First-principles data

| formula | symmetry | case | method | remark | result |
|---|---|---|---|---|---|
| wurtzite GaN | P63mc | Pt on Ga's site, charge +1, spin 1, about Cs symmetry, nucleus: Ga with 4 N at 1.93 to 1.96 Å, 3.18 Å from the atom with the most spin, mean of 2 alike | r2SCAN on HSE06 geometries | the ground state is unsure | e²qQ/h for ⁶⁹Ga 9.50 MHz; atomic spin population (Voronoi partitioning) 0.009 electrons |
| c-diindium trioxide | - | Ga–Mo complex (Ga_In–Mo_In), charge +2, spin 1/2, on the In site with 6 O at a mean 2.19 Å and the In site with 6 O at a mean 2.19 Å, about C1 symmetry, nucleus: Ga with 5 O at 1.89 to 2.10 Å, part of the defect, 3.51 Å from the atom with the most spin | DD-PBE0 on HSE06 geometries | - | e²qQ/h for ⁶⁹Ga 6.97 MHz; atomic spin population (Voronoi partitioning) 0.001 electrons |
| β-Ga2O3 | C2/m | Li on Ga's site next to Ti on Ga's site, charge +2, spin 3/2, on the Ga site with 4 O at a mean 1.84 Å and the Ga site with 6 O at a mean 2.00 Å, about Cs symmetry, nucleus: Ga with 4 O at 1.82 to 1.89 Å, 3.54 Å from the atom with the most spin, mean of 2 alike | r2SCAN on HSE06 geometries | the ground state is unsure | e²qQ/h for ⁶⁹Ga 21.5 MHz; atomic spin population (Voronoi partitioning) -0.007 electrons |
| monoclinic indium gallium zinc oxide | P2/m | Li–Zn complex (Li_Zn–Zn_Ga), Ga and Zn ordered in rows, charge -1, spin 1/2, about C1 symmetry, nucleus: Ga with 4 O at 1.83 to 1.88 Å, 2.65 Å from the atom with the most spin | r2SCAN on HSE06 geometries | - | e²qQ/h for ⁶⁹Ga 12.3 MHz; atomic spin population (Voronoi partitioning) -0.004 electrons |
| α-Al2O3 | R-3c | C on O's site next to Ga on Al's site, charge +1, spin 1/2, about C1 symmetry, nucleus: Ga with 5 O at 1.89 to 2.11 Å and 1 C at 2.01 Å, part of the defect, 2.01 Å from the atom with the most spin | DFT-HSE06 | this charge is never the stable one | e²qQ/h for ⁶⁹Ga -27.9 MHz; quadrupolar asymmetry parameter η_Q 0.84; atomic spin population (Voronoi partitioning) 0.029 electrons; l = 0 projected spin population in the atom's PAW sphere 0.008 electrons; l = 1 component of the spin population in the atom's PAW sphere 0.016 electrons; d-orbital spin population in the atom's PAW sphere 0.010 electrons |
| quartz (silicon(IV) oxide) | P3221 | Al–Ga complex (Al_Si–Ga_Si), charge -1, spin 1/2, about C1 symmetry, nucleus: Ga with 4 O at 1.78 to 1.90 Å, part of the defect, 1.9 Å from the atom with the most spin | r2SCAN on HSE06 geometries | - | e²qQ/h for ⁶⁹Ga 30.0 MHz; atomic spin population (Voronoi partitioning) -0.007 electrons |